Calculated properties

* calcium copper oxide (CaCuO$_2$) (Cmcm), neutral point defect Vac$_{Ca}$, 32-site supercell, all Δμ = 0 relative to the elemental phases: HSE06 hybrid DFT (remark: doubtful: it includes the strain energy of another functional's geometry) ΔE$_f$ 5.86 eV
* Zr$_2$TiSnS$_2$Se$_6$ (P1): r2SCAN+D3(BJ) (remark: doubtful: it includes the strain energy of another functional's geometry) formation enthalpy -1.21 eV per atom
* SbSeI (P2$_1$/c): HSE06@PBE theoretical maximum bandgap in the neighbourhood of the Fermi energy 1.913 eV, theoretical energy gap between occupied and unoccupied states 1.913 eV [observed: SbSeI (Pnma): optical gap = 1.63 eV (optical absorption)]
* TiTaNb (I4mm), (100) surface, 4.9 Å film: r2SCAN meta-GGA workfunction 3.55 eV
* intermetallic Nb$_2$Mo (I4/mmm), (001) surface plane, film thickness 14.6 Å: MS-B86bl (remark: doubtful: it includes the strain energy of another functional's geometry) E$_{surf}$ 2.66 J/m^2
* intermetallic Pd$_2$AuZn$_6$ (P-62m): DFT (PBEsol) near-Fermi-level density of states (DOS, window half-width ≈ 0.2 eV) 0.297 states/eV per atom
* copper rhodium selenide (CuRh$_2$Se$_4$) (I4$_1$/amd), point defect Ti$_{Rh}$, sublattice concentration 1/8: DFT (PBEsol) near-Fermi-level density of states (DOS, window half-width ≈ 0.4 eV) 0.382 states/eV per atom
* Ti$_5$CrC$_2$N$_4$ (P1): DFT-LDA near-Fermi-level density of states (DOS, window half-width ≈ 0.4 eV) 0.503 states/eV per atom, largest local magnetic moment (spin contribution) 0.000 μ_B
* intermetallic Pd$_2$Ag$_5$ (C2/m), neutral point defect Vac$_{Pd}$, calculated in a cell of 28 atoms: r2SCAN meta-GGA near-Fermi-level density of states (DOS, window half-width ≈ 0.4 eV) 0.262 states/eV per atom
* RbLiH$_2$Br$_4$ (I222): TASK (remark: doubtful) m$_e$* 2.35 m_e
* Ti$_4$Pt$_4$GeSi$_3$ (R3m), neutral point defect Vac$_{Si}$ (site 1 of 3), calculated in a cell of 36 atoms: r2SCANh (remark: doubtful) theoretical maximum bandgap in the neighbourhood of the Fermi energy 0.239 eV, theoretical energy gap between occupied and unoccupied states 0.000 eV
* intermetallic Ti$_2$WGa$_2$ (P4/mbm): AM05 near-Fermi-level density of states (DOS, window half-width ≈ 0.4 eV) 0.652 states/eV per atom
* titanium osmium ruthenium silicide (TiOsRuSi) (F-43m): PBEsol+DMFT largest long-lived d-shell local moment in the paramagnetic state 0.018 μ_B, largest instantaneous d-shell magnetic moment 1.492 μ_B
* BaCaHf2O6 (Imm2): N12-SX theoretical maximum bandgap in the neighbourhood of the Fermi energy 5.851 eV, theoretical energy gap between occupied and unoccupied states 5.851 eV
* intermetallic BaCo$_2$Ga$_5$ (Immm), (010) surface plane, film thickness 13.7 Å: r2SCAN meta-GGA mean nearest-neighbor separation 2.458 Å, slab thickness between the outermost nuclei 12.57 Å, minimum interatomic distance 2.245 Å
* Y$_6$As$_2$PTe$_3$ (P-1), neutral point defect P$_{i}$, calculated in a cell of 36 atoms: r2SCAN+D3(BJ) near-Fermi-level density of states (DOS, window half-width ≈ 0.4 eV) 0.307 states/eV per atom